Y2Ru2Zn15 (R-3m) / r2SCAN / ε2 at 3 eV excluding the intraband (Drude) term 12 / ε2 at 5 eV excluding the intraband (Drude) term 9.1
Na2GeOSe2 (Cmc21) / r2SCAN / cell volume per atom 23 Å^3/atom
NaInGeS4 (Cmcm, orthorhombic) / r2SCAN+rVV10 / ΔE_hull 34 meV/atom / cohesive energy 3.66 eV atom⁻¹ / density 3.37 g/cm3
Mg3AuZn2 (Cmmm) / r2SCAN / lightness in the CIE L*a*b* color space 96 / colour parameter a* -2 / b* value 5 / C* 6
LaYBiO2 (I4mm, tetragonal) / r2SCAN / enthalpy of formation -2.9 eV atom⁻¹
Ta5W4Rh (P4/mmm, tetragonal) / r2SCAN / ε2 at 0.5 eV excluding the intraband (Drude) term 101 / ε2 at 0.75 eV excluding the intraband (Drude) term 73 / ε2 at 1 eV excluding the intraband (Drude) term 57 / ε2 at 1.25 eV excluding the intraband (Drude) term 44 / ε2 at 1.5 eV excluding the intraband (Drude) term 29 / ε2 at 2 eV excluding the intraband (Drude) term 20
YSc2S4 (Cmcm, orthorhombic) / r2SCAN / lightness in the CIE L*a*b* color space 46 / colour parameter a* -3 / b* value -11 / C* 11
C12H18ClIrO (P-1, triclinic) / r2SCAN+rVV10 / mean Ir Bader volume 17.0 Å³ / mean H Bader volume 6.8 Å³ / mean C Bader volume 9.7 Å³ / mean O Bader volume 20.6 Å³ / mean Cl Bader volume 30.9 Å³
Sr3Ca4Sn3N2 (Cmmm, orthorhombic) / r2SCAN / total DOS at the Fermi energy calculated with SOC 0.14 per eV per atom
CoZn4 (I4/mmm) / r2SCAN / density of states at the Fermi level 0.23 per eV per atom
NiNpCl6 (P-31m, trigonal) / r2SCAN+U+rVV10 / Ni 3d electron count per atom (filled states) 8.3 / normalized first moment of the occupied Ni 3d projected density of states about the VBM -3.73 eV / Np 6d electron count per atom (filled states) 2.1 / Np 5f electron count per atom (filled states) 3.9 / normalized first moment of the occupied Np 5f projected density of states about the VBM -0.63 eV / Cl 3p electron count per atom (filled states) 5.3
TiBi4 (Ibam) / r2SCAN+rVV10 / (ρλ)_max (worst transport axis) 26.0 ×10⁻¹⁶ Ω m²